Calculated properties

[hybrid DFT (HSE06)] monoclinic HfO2, Ir in an interstitial position, net spin 0 μB at charge +3 and 1 μB at charge +2 (remark: a lower electronic state was found; the host also self-traps holes; such energies were too low in their lab check): vertical absorption energy for exciting a valence band electron to the defect at charge +3 = 4.48 eV
[HSE06 on r2SCAN geometries] non-crystalline In–Ga–Zn oxide with [In]:[Ga]:[Zn] = 1:1:4, Ga atom (bonded to 4 O; 3.46 Å from the defect) at interstitial H (charge -1; as H on metal; nearest metals Ga at 1.6 Å, In at 2.2 Å, Zn at 2.5 Å, In at 3.4 Å and Ga at 3.5 Å) (remark: such values missed their lab check; a learned potential made the glass; usually not the lowest form at this charge; includes a lasting rearrangement of the glass): quadrupole interaction constant C_Q of the ⁷¹Ga nucleus = 13.4 MHz
[DFT (r2SCAN)] vacancy-compensated Sc-doped Hf0.5Zr0.5O2 (monoclinic, P21/c) with 6.25% Sc on cation sites and 1.56% vacancies on O sites, clamped to the polar phase's (001) plane at +1% biaxial strain, in its own lowest orientation, one quasi-random Hf15Zr15Sc2O63 cell (remark: not checked against measurements): ε_r^S (static, mean) = 19.3, zero-frequency out-of-plane permittivity, strain-clamped, with the long axis along the film normal and an in-plane twofold axis = 16.3, average ion-clamped dielectric constant ε_∞ = 4.68, lowest principal static dielectric constant at constant strain = 16.0, intermediate principal value of the clamped static dielectric tensor = 20.9, maximum principal static dielectric constant, strain-clamped = 21.0
[PBE0-D3(BJ)/SMD//B3LYP-D4 with no outer waters and a literature proton hydration energy] aqueous half-reaction [Cu(C2H3N3)(H2O)5]²⁺ + e⁻ ⇌ [Cu(C2H3N3)(H2O)2]⁺ + 3 H2O, ligand, in any protonation state: 1,2,4-triazole (remark: the same calculation in ωB97M-V/SMD missed its lab check; the method's mean absolute error on like measurements is 0.38 V): standard electrode potential vs SHE = 0.67 V
[DFT (r2SCAN)] amorphous InGaZnO4 of low density (4.75 g/cm³), In atom (bonded to 4 O at 2.03 to 2.16 Å), defect-free, quenched sample 1 (remark: such values missed their lab check, which had only other elements; a learned potential made the glass): QCC C_Q for In-115 = -360 MHz, asymmetry parameter of the nuclear quadrupole interaction = 0.57
[RPBE ΔSCF on r2SCAN+rVV10 geometries] clean (110)-oriented RuAl surface, C atom (in C2CoNO3; bonded to O and Co, and to 2 Ru and Al of the surface) of reacted Co(CO)3(NO) (split into C2CoNO3 (on Al and Ru) and CO (on Ru)), coverage 1.00 per nm² (remark: its lab check passed, but had no case like this; other products may be lower): C 1s core-level binding energy relative to E_F (calibrated against one experimental peak) = 285.28 eV
[r2SCAN+rVV10] surface-fluorinated MgO(111) with an initial bridging F density of 13.1 nm⁻² and 2 additional F in place of each of 4.4 O per nm², 0.92 nm² cell (remark: a rebuilt layer, which a real surface needn't reach): E_v of the slab's upper half relative to E_vac = -8.17 eV, LUMO level of the upper half of the slab relative to vacuum = -2.44 eV
[transition-state theory on r2SCAN+rVV10] α-cristobalite SiO2(101) with 4.9 single silanols per nm², reaction O-GaMe2* + H2O + H2O → O-GaMe(OH)* + CH4 + H2O (co-reactant's ligand exchange; following O-H* + GaMe3 → O-GaMe2* + CH4; the grafted Ga is bonded to one O and one OH of the surface), 1.63 nm² cell (remark: this method missed its lab check on barriers): log10 of the rate constant in s⁻¹ from the adsorbed state at 100 °C = -1.5, log10 of the rate constant in s⁻¹ from the adsorbed state at 200 °C = 1.5, log10 of the rate constant in s⁻¹ from the adsorbed state at 300 °C = 3.4, log10 of the rate constant in s⁻¹ from the adsorbed state at 400 °C = 4.8
[r2SCAN+rVV10] antimony-doped o-HfO2 (Pbcn), dopant content 18.8% of cation sites, compensating oxygen-vacancy content 4.69% of oxygen sites, stress-free, one quasi-random Hf26Sb6O61 cell (remark: not checked against measurements): energy above the polar orthorhombic phase (Pca2_1) = 39.0 meV per formula unit
[DFT-PBEsol] Ru (P63/mmc), step along [-12-10] on the (10-10) surface, unreconstructed, terrace ending in a close pair of planes, one layer high, from the vicinal (40-41) surface with terraces 16.9 Å wide, second lowest-energy edge termination in PBEsol, whose least coordinated atom is Ru with 6 neighbours, mean over the Ru atoms with 10 neighbours within 3.15 Å: outward displacement from the bulk position normal to the vicinal surface = -0.01 Å, mean bond strain with respect to the bulk crystal = -0.7 %, centroid of the occupied d-projected DOS with respect to E_F = -3.05 eV
[PBEsol on r2SCAN geometries] cubic AlRh (Pm-3m), glide on (110) with slip vector 1/2[1-11] (remark: not checked against measurements; the energy rises all the way to the end): γ_usf with in-plane atomic positions held fixed and relaxation along the plane normal = 1274 mJ/m²
[r2SCAN on r2SCAN+rVV10 geometries] hydroxylated rutile SnO2(110), with 4.7 terminal OH and 4.7 bridging OH per nm², adsorbed product of the step O-H* + SiMe3(NMe2) → O-SiMe3* + HNMe2, coverage 0.78 per nm² (remark: the product may have lower forms): vacuum level (VL) shift due to the adsorbate, referenced to the adsorbate-free surface = -0.11 eV
[DFT (r2SCAN)] wurtzite GaN with Sc on 16.7% of the cation sites, (0001) film at 0% biaxial strain, one quasi-random Ga40Sc8N48 cell (remark: not checked against measurements): cell parameter a = 3.242 Å, cell length c = 5.207 Å
[DFT (r2SCAN)] amorphous In-Zn oxide (In:Zn = 1:5), O atom (bonded to 1 In and 3 Zn; 3.69 Å from the defect) at interstitial H (charge +1; as a hydroxyl; nearest metals Zn at 2.3 Å, Zn at 2.4 Å, Zn at 2.4 Å, Zn at 2.5 Å and Zn at 2.9 Å) (remark: such values missed their lab check; a learned potential made the glass; includes a lasting rearrangement of the glass): nuclear quadrupole coupling constant C_Q of ¹⁷O = 2.85 MHz, asymmetry parameter of the nuclear quadrupole interaction = 0.58
[DD-RSH-CAM] orthorhombic HfO4Zr (Cmmm), C in an interstitial position (remark: a lower state may be missing; a further charge may be stable; this method missed its lab check): most positive stable charge = 4 e, lowest stable defect charge state = -2 e
[HSE06 on r2SCAN geometries] amorphous In-Ga-Zn oxide (In:Ga:Zn = 3:1:2), Ga atom (bonded to 4 O; 2.78 Å from the defect) at an O vacancy holding two H (charge 0; as two H on metals; the missing O was bonded to 1 In, 1 Ga and 2 Zn; nearest metals Zn at 1.9 Å, Ga at 1.9 Å, Zn at 2.2 Å, In at 2.8 Å and Ga at 3.4 Å) (remark: such values missed their lab check; a learned potential made the glass): quadrupole interaction constant C_Q of the ⁷¹Ga nucleus = 21.5 MHz
[RPBE//rev-vdW-DF2] the reaction SiH3Cl* → SiH3* + Cl* on Si-terminated MnP-type RhSi(011) (axes b < a < c) (remark: not checked against measurements): reaction energy for separately adsorbed reactants and products = -1.08 eV
[r2SCAN + T-matrix and Boltzmann transport] 3C-SiC (F-43m), K on C's site, charge +3, no free-carrier scattering, 1e20 defects/cm³ (remark: this method missed its lab check on dopants that give free carriers; may not be converged in the phonon mesh): κ_L (300 K, defect mass perturbation only) = 345 W/mK
[optB88-vdW on rev-vdW-DF2 geometries] bare W(110), ordered monolayer of the phosphonic acid C12H24F3O3P (R-PO(OH)2 → RPO3H* + ½ H2, R = 12,12,12-trifluorododecyl), 4.04 molecules per nm², 2 per cell (remark: this kind of calculation missed its lab check; such changes were mostly too negative; noisy by about 0.05 eV): change in work function after coating (Δφ) = -1.78 eV
[DFT (r2SCAN)] rutile GeO2 (P42/mnm), Al on Ge's site next to interstitial H, charge 0 (remark: such values missed their lab check): defect-induced change in the 1s binding energy of one oxygen atom 1.0 Å from the center of the defect (initial-state model, relative to the perfect crystal) = 1.32 eV, defect-induced change in the 1s binding energy of one oxygen atom 1.6 Å from the center of the defect (initial-state model, relative to the perfect crystal) = -0.42 eV, defect-induced change in the 1s binding energy of one oxygen atom 2.1 Å from the center of the defect (initial-state model, relative to the perfect crystal) = -0.39 eV, defect-induced change in the 1s binding energy of one oxygen atom 2.3 Å from the center of the defect (initial-state model, relative to the perfect crystal) = -0.61 eV, defect-induced change in the 2p binding energy of one germanium atom 2.4 Å from the center of the defect (initial-state model, relative to the perfect crystal) = 0.19 eV, oxygen 1s initial-state core-level shift (CLS) in binding energy with respect to the pristine crystal, for the one atom with the lower value among 2 inequivalent types 2.6 Å from the center of the defect = -0.42 eV
[RPBE//rev-vdW-DF2] reaction TaCp(CO)* → Ta(CO)* + (Cp)* on Al-terminated Al3Ta(110) (remark: only an estimate, as no saddle converged): forward barrier E_a,fwd, referenced to the adsorbed reactant = 2.53 eV
[DFT (r2SCAN)] a-InGaO (In:Ga = 2:1), Ga atom (bonded to 4 O; 3.17 Å from the defect) at an O vacancy holding one H (charge -1; as H on metal; the missing O was bonded to 2 In and 1 Ga; nearest metals In at 1.8 Å, In at 2.2 Å, Ga at 2.9 Å, Ga at 3.2 Å and Ga at 3.2 Å) (remark: such values missed their lab check; a learned potential made the glass; it may ionize in a larger cell; metals trap two of the electrons, and in HSE06 such forms are almost never as stable as charge +1): quadrupole interaction constant C_Q of the ⁷¹Ga nucleus = 27.0 MHz, asymmetry parameter of the nuclear quadrupole interaction = 0.40
[hybrid DFT (HSE06)] Li/Nb co-substituted wurtzite GaN with cation-site fractions of 8.33% Li and 8.33% Nb, stress-free, one quasi-random Ga40Li4Nb4N48 cell (remark: this method missed its lab check): calculated E_g (counting any defect levels) = 1.93 eV
[r2SCAN+rVV10] Zn/Mo(110) surface alloy with 0.25 ML Zn in the top layer (remark: the added element's arrangement is assumed): d-band center of surface-layer Mo relative to the Fermi level = -0.16 eV, d-band center of surface-layer Zn relative to the Fermi level = -6.75 eV
[rev-vdW-DF2] SiHCH3(ads) → CH3(ads) + SiH(ads) on C49-TiSi2(021) (Si termination, a < c < b) (remark: not checked against measurements): reaction energy for separately adsorbed reactants and products = -0.43 eV
[B2GP-PLYP-D3(BJ)//ωB97X-D3(BJ)] dissociative electron ionisation of an isolated TaClBr2 molecule giving neutral TaBr2, Cl⁺ and 2 outgoing electrons (remark: not checked against measurements; a ground state's spin is unsure): thermodynamic energy threshold E_thr at 0 K = 17.65 eV
[r2SCAN+rVV10] Ni2 cluster on H-terminated Si(111) (one H per top Si atom), lowest form found, including any reaction with the surface (remark: it reacts with the surface, and a lower structure may well be missing): minimum intra-cluster Ni-Ni bond length = 2.56 Å, shortest interatomic distance to H in the surface = 1.65 Å, sum of the Bader charges of the cluster atoms = -0.33 e, net spin magnetization of the cluster by Hirshfeld partitioning = 0.0 μB, E_adh, frozen free-cluster reference (positive = bound) = 5.87 eV
[r2SCAN+rVV10 with PBEsol's Born charges and ε∞] perovskite SrTiO3 with 3 Ba for Sr in 4 formula units, lowest arrangement found, (111) film at -2% biaxial strain, space group Pm, pseudocubic axes a ≤ b ≤ c, single domain at 0 K and fixed strain (remark: this method missed its lab check; functionals disagree over twofold along one direction; functionals disagree on how polar it is; for one orientation of the dopants; the cell is polar, so this may be a frozen ferroelectric's response; omits the quantum motion that keeps real SrTiO3 non-polar): isotropic average of the static dielectric tensor = 90.6, static k value in the film thickness direction = 70.0, static relative permittivity along the a axis = 93.5, static dielectric constant along b = 89.2, static dielectric constant along c = 89.2
[DFT (r2SCAN)] non-crystalline In–Ga–Zn oxide with [In]:[Ga]:[Zn] = 5:1:3, In atom (bonded to 6 O; 3.20 Å from the defect) at an O vacancy holding one H (charge +1; as H on metal; the missing O was bonded to 2 In, 1 Ga and 1 Zn; nearest metals Ga at 2.0 Å, In at 2.3 Å, In at 2.5 Å, Zn at 2.5 Å and In at 3.4 Å) (remark: such values missed their lab check, which had only other elements; a learned potential made the glass; the sign means little, as η is near 1): QCC C_Q for In-115 = -90 MHz, asymmetry parameter of the nuclear quadrupole interaction = 0.91
[r2SCAN ΔSCF on HSE06 geometries] β-phase Ga2O3(-201) with an amorphous Al2O3 overlayer, O atom (bonded to 3 Al at 1.74 to 1.93 Å; 2.8 Å from the defect's centre; 3.5 Å into the amorphous Al2O3 from the interface) at an O vacancy (charge 0; 5.4 Å into the amorphous Al2O3 from the interface) in a stack (remark: atoms' shifts narrowly missed their lab check; one small model of the interface; the glass has partly ordered): O 1s binding energy shift with respect to the same atom without the defect = -0.26 eV
[rev-vdW-DF2//r2SCAN+rVV10] HfF4 (100) surface, ligand transfer F* + AlCl(CH3)2 → Cl* + AlF(CH3)2, which hands Cl to a top Hf atom (originally bonded to 6 F), 1.52 nm² cell (remark: r2SCAN+rVV10 missed its lab check on barriers; a higher saddle may lie on the way; a lower path may exist): barrier height measured from the adsorbed state = 0.22 eV, apparent activation barrier relative to the separated reactants = -1.23 eV, reverse activation energy from the adsorbed products = 0.20 eV, overall barrier height with desorption, max(E_j − E_i) for state j after state i = 1.46 eV
[DFT (r2SCAN)] F at the Σ5 (210)[001] symmetric tilt grain boundary in fcc Ir, substituting for Ir 0.8 Å from the boundary plane, one solute atom per 0.83 nm² (remark: this method missed its lab check): solute binding energy relative to a substitutional site in bulk Ir, negative if bound = -1.41 eV